The (10-10) surface of Ca2Mg3Zn in P63/mmc (10.6 Å film) was studied in r2SCAN meta-GGA, where its E_surf equals 0.7 J m-2.
Within HSE06 hybrid DFT, tetragonal Rh4Al(110) surface in I4/m, No. 87 (film thickness 12.6 Å) (remark: doubtful: it includes the strain energy of another functional's geometry) is found to have an E_surf of 2.5 J m-2.